First-principles data

Zr2W3Si (P63/mmc) was studied in r2SCAN, where its bulk modulus equals 203 GPa.
In experiments on ZnCO3 (R-3c), the bulk modulus is 124 GPa. ZnCO3 (P3121) was studied in r2SCAN, where its bulk modulus equals 31 GPa.
Within r2SCAN+rVV10, Cd3ZnO4 (No. 166) is found to have a bulk modulus of 163 GPa.
Ca4Ga2As2S3 (No. 166) was studied in r2SCAN, where its bulk modulus equals 62 GPa.
Within r2SCAN, Ag2CdO4 (Fd-3m) is found to have a bulk modulus of 128 GPa.
Ni3Zn2B (No. 213) was studied in r2SCAN, where its bulk modulus equals 196 GPa.
FeV3N4 (Cm) was studied in r2SCAN, where its bulk modulus equals 288 GPa.
Cs4NaIn2TaS8 (No. 137) was studied in r2SCAN+rVV10, where its bulk modulus equals 25 GPa.
In5As3P2 (No. 5) was studied in r2SCAN, where its bulk modulus equals 62 GPa.
Ta6B4C5 (C2/m) was studied in r2SCAN, where its bulk modulus equals 318 GPa.
Li2GeSe3 (Cmc21) was studied in r2SCAN, where its bulk modulus equals 30 GPa.
Within r2SCAN+rVV10, CsAsSeS5 (Pmn21) is found to have a bulk modulus of 12 GPa.
AcPt2As2 (No. 62) was studied in r2SCAN, where its bulk modulus equals 107 GPa.
Within r2SCAN, Sc9Ti2Ta2C11 (P-1) is found to have a bulk modulus of 141 GPa.
In experiments on PbTiO3 (tetragonal perovskite, P4mm), the bulk modulus is 85.7 GPa (X-ray diffraction). PbTiO3 (Fd-3m) was studied in r2SCAN+U, where its bulk modulus equals 151 GPa.
Within r2SCAN, Pt2CoGa (No. 139) is found to have a bulk modulus of 213 GPa.
SrGaPO (No. 160) was studied in r2SCAN+rVV10, where its bulk modulus equals 75 GPa.
Within r2SCAN, NaHf4Ta5C8Sb2 (No. 166) is found to have a bulk modulus of 172 GPa.
Within r2SCAN, ZnSO4·H2O (C2/c) is found to have a bulk modulus of 62 GPa.
SrCu3Al2 (Pnma) was studied in r2SCAN, where its bulk modulus equals 77 GPa.
Ta8Se7S7 (No. 146) was studied in r2SCAN+rVV10, where its bulk modulus equals 81 GPa.
Within PBEsol, BaNbCN (No. 129) is found to have a bulk modulus of 116 GPa.
Within r2SCAN, Ba2Pa2O7 (No. 227) is found to have a bulk modulus of 115 GPa.
Within r2SCAN+rVV10, Sn5Se8 (No. 166) is found to have a bulk modulus of 35 GPa.
Within r2SCAN, ScAlHf2N2 (P63/mmc) is found to have a bulk modulus of 175 GPa.
Sm2Tc3Ga (No. 194) was studied in PBEsol, where its bulk modulus equals 151 GPa.
Zr2SiO6 (No. 88) was studied in r2SCAN, where its bulk modulus equals 233 GPa.
Within r2SCAN, Sc3Ti3C4 (P-3m1) is found to have a bulk modulus of 134 GPa.
Within r2SCAN+rVV10, Ge2SeS (R3m) is found to have a bulk modulus of 34 GPa.
Within r2SCAN+rVV10, ThSiTe (I4/mmm) is found to have a bulk modulus of 81 GPa.
Within r2SCAN+rVV10, LiRa2PO2N2 (Cmc21) is found to have a bulk modulus of 82 GPa.
LiZnI3 (No. 1) was studied in r2SCAN+rVV10, where its bulk modulus equals 15 GPa.